Calculated properties

## rhombohedral KZn4P3 (R-3m), holes
r2SCAN + SOC results
remark: The undoped crystal's own electrons and holes change the coefficient by 10 μV/K or more up to 10¹⁸ per cm³ at 600 K and up to 10¹⁹ at 900 K, and the second set's often at heavier doping and lower temperature too. Those values, of which some even have their sign reversed, hang on the gap, and on giving electrons and holes the same relaxation time. r2SCAN usually makes a gap too narrow. HSE06 gives these bands a gap of 1.17 eV
Seebeck coefficient at 300 K (doping 1e+18 per cm³): 504 μV/K
Seebeck coefficient at 300 K (doping 1e+19 per cm³): 310 μV/K
Seebeck coefficient at 300 K (doping 1e+20 per cm³): 136 μV/K
Seebeck coefficient at 300 K (doping 1e+21 per cm³): 23 μV/K